Crystal  Method  Remark  Density of states within about 0.2 eV of the Fermi energy [states/eV per atom]  Fermi-surface average of v_F [10⁵ m/s]
1T-PtSe2  LDA (VWN)  doubtful  0.246  4.389